Calculated properties

Compound, Symmetry, Case, Method, Remark, Result, measured
C, Fd-3m, "(110) surface, 3.8 Å film, hydrogen-capped", PET-OMat-S (machine-learned potential), -, surface energy relative to the bulk and H2 molecules -0.986 J/m², -
Ta-W-Mo compound Ta3WMo2, Amm2, "neutral Ta antisite on the Mo site (8-fold site), 24-atom cell", GGA-PBEsol, -, density of states within about 0.4 eV of the Fermi level 0.715 states/eV per atom, -
HfPtS2Se2, Pm, "atomically thin sheet, 2 layers", DFT-LDA, doubtful, electron affinity 5.0 eV, -
SiGe, Pnma, "N substituting for Ge, 1 in 16", PET-OMat-S (machine-learned potential), -, substitution energy 1.2 eV, -
HfTaC2 (hafnium tantalum carbide), R-3m, "neutral Ta vacancy, 32-atom cell, from the pure elements", GGA-PBEsol, -, formation energy 6.2 eV, -
chalcopyrite CuAlS2(110) slab, -, 7.5 Å film, PBE+D3, doubtful: it includes the strain energy of another functional's geometry, surface energy 0.8 J/m², -
Al2GaPSb2, I-4m2, -, r²SCAN, -, highest zone-centre vibration of the computed cell 380.8 cm⁻¹, -
Li3PSeS3, Cm, -, DFT-LDA, -, static dielectric constant 7, -
TaWS4 (tantalum tungsten sulfide), P-6m2, "Nb replacing Ta, 1 in 4", PBE+D3(BJ), -, substitution energy 0.0 eV, -
SrNi2Ge2, I4/mmm, -, r²SCAN, doubtful: it includes the strain energy of another functional's geometry, formation energy -0.5 eV per atom, -
diaspore (HAlO2), Pnma, "(010) surface, 7.1 Å film", HSE06@PBE, -, calculated band gap 5.7 eV, -
SnPtS4 (tin platinum sulfide), -, atomically thin sheet, GGA-PBE, -, mean electron effective mass 0.51 electron masses, -
LaAgOS(100) slab, P4/nmm, 12.3 Å film, r²SCAN, -, electron affinity 2.6 eV, -
NbS2Cl2, C2/m, "atomically thin sheet, 1 layer", PBE0@PBE, -, calculated smallest direct gap 3.279 eV, -
AgCuS2 (silver copper sulfide), P2_1/c, "(010) slab, 7.2 Å film", GGA-PBE, -, density of states within about 0.2 eV of the Fermi level 0.570 states/eV per atom, -
Na2K2H3Cl, I4/mmm, -, RPBE, -, hole mass (harmonic mean over directions) 1.354 m_e, -
HfSSe, P2_1/m, "Cl replacing S, 1 in 8", r²SCAN+D3(BJ), -, lattice constant a 6.116 Å; lattice constant b 3.673 Å; lattice constant c 6.344 Å; mean distance from the doped site to its 3 nearest neighbours 2.680 Å; change in volume per atom -0.196 %, -
2H-MoS2, -, "neutral Mo vacancy, 24-atom cell", WC, "doubtful: the moment doesn't fit the electron count, so bands are partly filled on this k-mesh", net spin moment of the cell 1.872 μB; largest spin moment on one atom 0.229 μB, -
Mg2Sc2AlGaO8, Pm, -, rSCAN, doubtful, hole mass (harmonic mean over directions) 2.165 m_e, -
PbSb2O3S3, Cm, "neutral Pb antisite on the Sb site, 27-atom cell", r²SCAN, -, mean outward shift of the defect site's first shell of neighbours 0.193 Å; largest shift of a host atom 0.286 Å, -
WMoTe4 (tungsten molybdenum telluride), P-6m2, "neutral W interstitial, 24-atom cell, from the pure elements", rev-vdW-DF2, -, formation energy 3.2 eV, -
InGaS2, P-3m1, "sheet, 1 layer", PBE+D3(BJ), doubtful, ionization potential 6.5 eV, -
Ge2SeTe, P21/m, -, GLLB-SC, -, hole mass (harmonic mean over directions) 0.141 m_e, -
Ge5SiN8, Pm, "neutral O interstitial, 28-atom cell, from the pure elements", GGA-PBE, -, formation energy 1.3 eV, -
Ti2TaNbSi8 (titanium tantalum niobium silicide), Cm, -, GGA-PBEsol, -, density of states within about 0.4 eV of the Fermi level 0.398 states/eV per atom, -
PbSe (lead selenide), -, "(110) slab, about 13 Å thick, with Cd for the outermost Pb", rev-vdW-DF2, -, calculated smallest direct gap 0.483 eV, -
Ga2NAs, R3m, "Te substituting for As, 25% Te", rSCAN, -, density of states within about 0.4 eV of the Fermi level 0.124 states/eV per atom, -
In5P4As(100) slab, Imm2, 6.4 Å film, HSE06@PBE, -, electron affinity 4.3 eV, -
Sn2SiGeO8, Cmmm, -, r²SCAN+rVV10, -, energy of mixing from SnGeO4 and SnSiO4 in the Cmmm structure 0.413 meV/atom, -
w-BN(11-20) slab, P6_3mc, 5.1 Å film, HSE06@PBE, -, electron affinity 2.0 eV, "BN (cubic, F-43m): electron affinity = -0.3 eV"
ZrTa2C3 (zirconium tantalum carbide), Pmmn, "(010) slab, 4.6 Å film", rev-vdW-DF2, -, density of states within about 0.2 eV of the Fermi level 0.362 states/eV per atom, -
L10 NiPd, -, -, PET-OMat-S (machine-learned potential), -, bulk modulus 175 GPa, -